Calculated properties

Task: estimate the r²SCAN result for Ag3Na2F8 (P-1).
Answer: enthalpy of formation -1.8 eV atom⁻¹

Q: What does r²SCAN give for Al2AuCu3Zr2 (P3m1)?
A: The resistivity–mean free path product along the worst axis is 20.4 ×10⁻¹⁶ Ω m².